Calculated properties

1. Zn2CdCa2Se5 (space group I-4m2): r2SCAN+rVV10 density 4.24 g/cm³, energy above competing phases 189 meV/atom, cohesive energy 3.48 eV/atom
2. Hg4Te3S (space group I-42m): r2SCAN net magnetic moment 0.0 μB per atom
3. orthorhombic Y2TiO5 (space group Pnma), interstitial Co: the study of a defect (r2SCAN, against HSE06's band edges) defect's formation energy in mid-gap, under the growth that favours it 1.59 eV, interstitial's formation energy in mid-gap, from its element 1.59 eV
4. LaCuOS (space group P4/nmm), (102) surface: r2SCAN surface energy 0.7 J/m²